Calculated properties

DFT-HSE06 run on TiNb2Al2 (P4/mbm, tetragonal) finished: density of states within about 0.4 eV of the Fermi level = 0.519 states/eV per atom